First-principles data

r2SCAN meta-GGA run on hexagonal Mg3Rh2CuIn3 (P-62m) finished: field gradient Vzz (Cu) = 2.10 ×10²¹ V/m², field gradient's asymmetry (Cu) = 0.00, quadrupole coupling size (Cu) = 11.1 MHz, highest NQR line (Cu) = 5.57 MHz, field gradient Vzz (In) = 12.0 ×10²¹ V/m², field gradient's asymmetry (In) = 0.06
r2SCAN meta-GGA run on orthorhombic Na2CaPbF8 (Pmmm) finished: electrons per atom (filled shells, Pb 6s) = 0.8, band centre from the valence band top (filled shells, Pb 6s) = -7.45 eV, electrons per atom (filled shells, Pb 6p) = 0.7, band centre from the valence band top (filled shells, Pb 6p) = -4.38 eV, electrons per atom (filled shells, F 2p) = 5.7, band centre from the valence band top (filled shells, F 2p) = -2.31 eV
r2SCAN meta-GGA run on orthorhombic SrRhPt (Imma) finished: absorption of a small sphere in water (400 to 700 nm) = 22 μm²/μm³, absorption of a small sphere in water (700 to 1350 nm) = 3.8 μm²/μm³
HSE06 hybrid DFT run on tetragonal AlTiVO6 (P42nm) finished: computed least direct gap = 2.40 eV, computed band gap with spin-orbit coupling = 2.40 eV
r²SCAN+rVV10 shifted to the HSE06 gap run on monoclinic CdIn2I2Br2 (C2/m) finished: refractive index at 589 nm (nearly perpendicular to the ab plane) = 2.56, refractive index at 589 nm (along b) = 2.65, refractive index at 589 nm (at 5° from a) = 2.72
r2SCAN meta-GGA run on LuWO4Cl (C2/m) finished: energy above hull = 5 meV/atom, cohesive energy = 6.36 eV/atom, density = 6.49 g/cm³, formation energy with spin-orbit coupling = -2.784 eV/atom
r²SCAN shifted to the HSE06 gap run on monoclinic Na2MgSn2S6 (C2/m) finished: onset of direct absorption at 1 per μm = 3.10 eV, computed onset above band gap = 0.52 eV, onset of direct absorption at 10 per μm = 3.53 eV, direct absorption at 589 nm = 0.00 per μm, efficiency of an ideal solar cell 0.5 μm thick by direct absorption = 3.5 %
r²SCAN+rVV10 run on rhombohedral P2TeS6 (R3) finished: hole mass (in the ab plane) = 2.5 m_e, hole mass (along c) = 0.92 m_e
HSE06 hybrid DFT run on rhombohedral Ag2CdMnBr6 (R3) finished: computed band gap = 2.8 eV
r2SCAN meta-GGA run on tetragonal VSbO4 (I41md), recoil-free γ-ray resonance absorption by antimony-121 finished: isomer shift against InSb (Sb) = 7.39 mm/s, quadrupole coupling (Sb) = 2.23 mm/s, field gradient Vzz (Sb) = -5.09 ×10²¹ V/m², field gradient's asymmetry (Sb) = 0.69
r2SCAN meta-GGA run on hexagonal Zr6IrSe2 (P-62m) finished: interband ε2 (0.5 eV) = 66, interband ε2 (0.75 eV) = 63, interband ε2 (1 eV) = 47, interband ε2 (1.25 eV) = 31, interband ε2 (1.5 eV) = 35, interband ε2 (2 eV) = 26
r²SCAN+rVV10 run on monoclinic Sr3Ce2UAs6 (C2/m) finished: states at the Fermi level per eV per atom of its element (As 4p) = 0.010
r²SCAN+U run on orthorhombic Ba2Ac2Mn4O11 (Cmmm) finished: electrons per atom (filled shells, Ba 5p) = 5.9, band centre from the valence band top (filled shells, Ba 5p) = -11.62 eV, electrons per atom (filled shells, Mn 3d) = 4.9, band centre from the valence band top (filled shells, Mn 3d) = -3.93 eV, electrons per atom (filled shells, Ac 6d) = 1.1, band centre from the valence band top (filled shells, Ac 6d) = -3.61 eV
r2SCAN meta-GGA run on Ca2Zn2Al (C2/m) finished: states at the Fermi level per eV per atom of its element (Ca 3d) = 0.59, states at the Fermi level per eV per atom of its element (Zn 3d) = 0.009, states at the Fermi level per eV per atom of its element (Al 3p) = 0.63
r²SCAN with spin–orbit coupling run on cubic RbAu (Pm-3m) finished: valence spin splitting = 0.00 meV, valence spin splitting coefficient α = 0.00 eV Å, conduction spin splitting = 0.00 meV, conduction spin splitting coefficient α = 0.00 eV Å
r²SCAN+rVV10 run on monoclinic S (Cc) finished: mean Bader charge (S) = 0.00 e
r²SCAN+rVV10 run on tetragonal Ba2SnAs2 (P4/mbm) finished: colour CIELAB (L*) = 70, colour CIELAB (a*) = -2, colour CIELAB (b*) = -1, colour CIELAB (C*) = 2
r²SCAN+rVV10 run on monoclinic HgPdBr6 (C2/m) finished: mean electron effective mass = 1.10 m_e
r2SCAN meta-GGA run on orthorhombic Mg6Au5In (Immm) finished: states at the Fermi level per eV per atom of its element (Au 5d) = 0.051, states at the Fermi level per eV per atom of its element (In 5s) = 0.083, states at the Fermi level per eV per atom of its element (In 5p) = 0.60
r2SCAN meta-GGA run on orthorhombic Sr2Ga3Ge (Pmm2) finished: elastic constant (C11) = 134 GPa, elastic constant (C12) = 12.8 GPa, elastic constant (C13) = 30.0 GPa, elastic constant (C22) = 88.0 GPa, elastic constant (C23) = 12.4 GPa, elastic constant (C33) = 139 GPa
r2SCAN meta-GGA run on tetragonal Hf3In4 (P4/mbm) finished: states at the Fermi level per eV per atom of its element (Hf 5d) = 1.11, states at the Fermi level per eV per atom of its element (In 5s) = 0.043, states at the Fermi level per eV per atom of its element (In 5p) = 0.30
r2SCAN meta-GGA run on MgRuAs (Pnma) finished: resistivity times mean free path along worst axis = 32.0 ×10⁻¹⁶ Ω m²
r2SCAN meta-GGA run on cubic LiNbRuSn (F-43m) finished: formation energy = -0.4 eV/atom
r2SCAN meta-GGA run on monoclinic Y2HfZrP4 (P2/m) finished: formation energy = -1.7 eV/atom
r2SCAN meta-GGA run on cubic Cr3Rh2N (P4132) finished: net magnetic moment = 0.0 μB/atom
r²SCAN+rVV10 run on monoclinic PdSnS4 (P2/m) finished: mean electron effective mass = 0.49 m_e
r²SCAN+rVV10 run on monoclinic C24H16Mo3N4O9 (C2) finished: electron density of states mass = 11 m_e, effective density of conduction states at 300 K = 9.2e+20 per cm³, distance to the next conduction band = 0.02 eV, hole mass = 5.0 m_e, hole density of states mass = 5.6 m_e, effective density of valence states at 300 K = 3.4e+20 per cm³
r2SCAN meta-GGA run on Pu2C3-type Gd2C3 finished: elastic constant (C11) = 230 GPa, elastic constant (C12) = 60.2 GPa, elastic constant (C44) = 63.0 GPa
r2SCAN meta-GGA run on rhombohedral PaPt2Zn (R-3m) finished: nearest neighbours (Pt–Zn) = 2.62 Å, nearest neighbours (Pa–Pt) = 2.92 Å
r2SCAN meta-GGA run on tetragonal Ru2InGe (P4/mmm) finished: shear modulus = 71.8 GPa, Young's modulus = 192 GPa, Poisson ratio = 0.34, density = 10.8 g/cm³, hydrostatic bulk modulus = 199 GPa, universal anisotropy index = 0.49
r²SCAN+rVV10 run on monoclinic C3H6N6O (P21/c) finished: mean Bader basin volume (C) = 7.9 Å³, mean Bader basin volume (H) = 5.9 Å³, mean Bader basin volume (O) = 15.9 Å³, mean Bader basin volume (N) = 12.1 Å³
r2SCAN meta-GGA run on LaAu5Ga2Sn (P4/mmm) finished: absorption of a small sphere in water (400 to 700 nm) = 15 μm²/μm³, absorption of a small sphere in water (700 to 1350 nm) = 5.3 μm²/μm³